Simulation summary

According to LDA, MoSn3S6Se2 (space group C2/m) (at 1 GPa) has a computed band gap of 0.00 eV.
According to PBEsol, TaSi₃C₄ (space group No. 38) (at 3 GPa) has a computed band gap of 0.00 eV.
According to GW (G₀W₀@r2SCAN), ordered GaSe₀.₆₂₅S₀.₃₇₅ (space group No. 156) (at 1 GPa) has a computed band gap of 2.11 eV.
According to r2SCAN, Pt₃Pd₂In (space group No. 70) (-2% biaxial strain parallel to (001)) has a computed band gap of 0.00 eV.
At the r2SCAN0 level, guanajuatite (bismuth triselenide) (uniaxial strain ε = -1.5% along [010]) shows a computed band gap of 2.38 eV. Experiment gives unstrained Bi2Se3 (tetradymite, R-3m) a band gap of 0.27 eV (298 K).
According to HSE06, ordered Cs₀.₅Na₀.₅Br (space group No. 129) (-0.75% biaxial strain parallel to (001)) has a computed band gap of 5.05 eV.
According to r2SCAN, MnIr₂Sn₄ (space group No. 166) (same cell size and shape as MnIr₂Al₄) has a computed band gap of 0.00 eV.
At the PBEsol level, ordered SnCdS₁.₅Se₀.₅ (space group No. 25) shows a computed band gap of 0.35 eV.